DFT results

Q: What does HSE06+D3 give for an ultrathin sheet of monoclinic Mo1 Re1 S6 Ta1 (Cm) (N = 2 layers)?
A: The mean nearest-neighbour (NN) spacing is 2.383 Å, the distance between the outermost atomic planes is 9.480 Å and the average interlayer spacing is 6.326 Å.

Q: What does r²SCAN give for orthorhombic Cd1 Pb1 Sn1 Te3(1 0 0) (Imm2) (4.4 Å thick)?
A: The mean nearest-neighbour (NN) spacing is 2.859 Å, the slab thickness between the outermost nuclei is 2.666 Å and the shortest interatomic contact is 2.758 Å.

Q: What does r²SCAN give for monoclinic Co1 P2 Ru1(0 0 1) (P2<sub>1</sub>/m) (11.5 Å thick)?
A: The mean nearest-neighbour (NN) spacing is 2.227 Å, the slab thickness between the outermost nuclei is 10.63 Å and the shortest interatomic contact is 2.139 Å.

Task: estimate the GGA-PBEsol result for a slab cut parallel to the (110) plane of Hf3 Mo1 Ru2 (~11 Å thick, outermost Ru replaced by Ir).
Answer: mean nearest-neighbour (NN) spacing 2.743 Å, distance between the outermost atomic planes 9.227 Å and nearest-neighbor distance between a substituted site and the rest of the film 2.669 Å

Q: What does r²SCAN give for hexagonal Se2 Sn1 Ta1(11-20) (P6<sub>3</sub>/mmc) (8.5 Å thick)?
A: The mean nearest-neighbour (NN) spacing is 2.630 Å, the slab thickness between the outermost nuclei is 7.325 Å and the shortest interatomic contact is 2.443 Å.

Task: estimate the r²SCAN result for hexagonal Nb1 Ni2(10-10) (P6<sub>3</sub>/mmc) (4.1 Å thick).
Answer: mean nearest-neighbour (NN) spacing 2.378 Å, slab thickness between the outermost nuclei 2.819 Å and shortest interatomic contact 2.325 Å

Q: What does r²SCAN give for tetragonal Al1 Zn3 Zr4(1 1 0) (P4/mmm) (10.8 Å thick)?
A: The mean nearest-neighbour (NN) spacing is 2.861 Å, the slab thickness between the outermost nuclei is 8.956 Å and the shortest interatomic contact is 2.812 Å.

Task: estimate the r²SCAN result for β-MoGe<sub>2</sub>(1 0 0) (6.6 Å thick).
Answer: mean nearest-neighbour (NN) spacing 2.616 Å, slab thickness between the outermost nuclei 5.014 Å and shortest interatomic contact 2.577 Å

Q: What does r²SCAN give for orthorhombic Ni3 Ti2(0 0 1) (Cmcm) (8.5 Å thick)?
A: The mean nearest-neighbour (NN) spacing is 2.415 Å, the slab thickness between the outermost nuclei is 6.517 Å and the shortest interatomic contact is 2.359 Å.

Task: estimate the HSE result for orthorhombic Au1 Fr1 Se1(1 0 0) (Cmcm) (3.6 Å thick).
Answer: mean nearest-neighbour (NN) spacing 2.807 Å, slab thickness between the outermost nuclei 0.000 Å and shortest interatomic contact 2.451 Å

Q: What does r²SCAN give for monoclinic Rh7 V3(1 0 0) (C2/m) (13.3 Å thick)?
A: The mean nearest-neighbour (NN) spacing is 2.524 Å, the slab thickness between the outermost nuclei is 11.82 Å and the shortest interatomic contact is 2.383 Å.

Task: estimate the GGA-PBEsol result for tetragonal Ga2 Hf1 Zr1(1 1 0) (I4<sub>1</sub>md) (8.1 Å thick).
Answer: mean nearest-neighbour (NN) spacing 2.609 Å, slab thickness between the outermost nuclei 6.806 Å and shortest interatomic contact 2.481 Å

Task: estimate the r²SCAN result for the (001) surface of CrNi2 (I4/mmm) (10.7 Å film).
Answer: mean nearest-neighbour (NN) spacing 2.426 Å, slab thickness between the outermost nuclei 8.761 Å and shortest interatomic contact 2.421 Å

Q: What does r²SCAN give for trigonal Cu3 Ga2 Hf2 Ni1(11-20) (P3m1) (4.1 Å thick)?
A: The mean nearest-neighbour (NN) spacing is 2.536 Å, the slab thickness between the outermost nuclei is 2.657 Å and the shortest interatomic contact is 2.467 Å.

Q: What does r²SCAN give for tetragonal Cr1 Fr1 K2 O4(1 0 0) (I-42m) (15.9 Å thick)?
A: The mean nearest-neighbour (NN) spacing is 2.095 Å, the slab thickness between the outermost nuclei is 14.45 Å and the shortest interatomic contact is 1.669 Å.

Q: What does r²SCAN give for orthorhombic Au1 Mg1 Sr1(0 0 1) (Pnma) (8.9 Å thick)?
A: The mean nearest-neighbour (NN) spacing is 2.871 Å, the slab thickness between the outermost nuclei is 7.928 Å and the shortest interatomic contact is 2.680 Å.

Task: estimate the r²SCAN result for the (100) surface of BaNiRuGe2 (I-4m2) (4.0 Å film).
Answer: mean nearest-neighbour (NN) spacing 2.529 Å, slab thickness between the outermost nuclei 3.714 Å and shortest interatomic contact 2.248 Å

Task: estimate the HSE result for monoclinic Al1 B5 N6(1 0 0) (C2) (7.9 Å thick).
Answer: mean nearest-neighbour (NN) spacing 1.539 Å, slab thickness between the outermost nuclei 6.870 Å and shortest interatomic contact 1.489 Å

Task: estimate the r²SCAN result for the (110) surface of LiScPdGe (F-43m) (4.4 Å film).
Answer: mean nearest-neighbour (NN) spacing 2.565 Å, slab thickness between the outermost nuclei 4.651 Å and shortest interatomic contact 2.485 Å

Task: estimate the GGA-PBEsol result for a slab cut parallel to the (11-20) plane of Be1 P2 Rb4 (approximately 9 Å thick, indexed in the ordered unit cell, with Mg on the outermost Be sites).
Answer: mean nearest-neighbour (NN) spacing 2.827 Å, distance between the outermost atomic planes 6.603 Å and nearest-neighbor distance between a substituted site and the rest of the film 2.371 Å

Q: What does r²SCAN give for monoclinic Br6 Ir1 K2(0 0 1) (C2/m) (17.8 Å thick)?
A: The mean nearest-neighbour (NN) spacing is 2.683 Å, the slab thickness between the outermost nuclei is 15.45 Å and the shortest interatomic contact is 2.460 Å.

Task: estimate the r²SCAN result for cubic As1 Rh1 Ti1(1 1 0) (F-43m) (6.2 Å thick).
Answer: mean nearest-neighbour (NN) spacing 2.469 Å, slab thickness between the outermost nuclei 4.351 Å and shortest interatomic contact 2.429 Å

Q: What does r²SCAN give for tetragonal Bi1 In3 Te4(1 0 0) (I4/mmm) (15.6 Å thick)?
A: The mean nearest-neighbour (NN) spacing is 3.079 Å, the slab thickness between the outermost nuclei is 12.94 Å and the shortest interatomic contact is 2.986 Å.

Q: What does r²SCAN give for trigonal C4 Nb1 Si2 W1(11-20) (P3m1) (6.3 Å thick)?
A: The mean nearest-neighbour (NN) spacing is 1.886 Å, the slab thickness between the outermost nuclei is 5.094 Å and the shortest interatomic contact is 1.763 Å.

Task: estimate the r²SCAN result for tetragonal La5 Pt1 Zn4(1 1 0) (P4/mmm) (10.5 Å thick).
Answer: mean nearest-neighbour (NN) spacing 3.068 Å, slab thickness between the outermost nuclei 8.096 Å and shortest interatomic contact 2.945 Å

Task: estimate the r²SCAN result for orthorhombic Au2 Ba2 Sn1(1 0 0) (Immm) (9.5 Å thick).
Answer: mean nearest-neighbour (NN) spacing 2.996 Å, slab thickness between the outermost nuclei 7.525 Å and shortest interatomic contact 2.697 Å

Task: estimate the HSE result for monoclinic Ga1 K1 Se2(0 0 1) (C2/c) (10.7 Å thick).
Answer: mean nearest-neighbour (NN) spacing 2.601 Å, slab thickness between the outermost nuclei 9.524 Å and shortest interatomic contact 2.246 Å

Q: What does r²SCAN give for the (100) surface of HfFeP (Pnma) (9.3 Å film)?
A: The mean nearest-neighbour (NN) spacing is 2.336 Å, the slab thickness between the outermost nuclei is 8.700 Å and the shortest interatomic contact is 2.129 Å.

Q: What does r²SCAN give for the (0001) surface of Pd3In (P63/mmc) (9.1 Å film)?
A: The mean nearest-neighbour (NN) spacing is 2.786 Å, the slab thickness between the outermost nuclei is 6.872 Å and the shortest interatomic contact is 2.779 Å.

Q: What does r²SCAN give for the (100) surface of D022 TaNi3 (I4/mmm) (3.6 Å film)?
A: The mean nearest-neighbour (NN) spacing is 2.429 Å, the slab thickness between the outermost nuclei is 1.676 Å and the shortest interatomic contact is 2.425 Å.

Task: estimate the GGA-PBEsol result for cubic Np1 O2(3 1 1) (Fm-3m) (8.0 Å thick).
Answer: mean nearest-neighbour (NN) spacing 2.152 Å, slab thickness between the outermost nuclei 7.010 Å and shortest interatomic contact 1.963 Å

Task: estimate the r²SCAN result for trigonal Ni1 Pd1 Sn2(10-10) (P-3m1) (3.5 Å thick).
Answer: mean nearest-neighbour (NN) spacing 2.539 Å, slab thickness between the outermost nuclei 1.773 Å and shortest interatomic contact 2.511 Å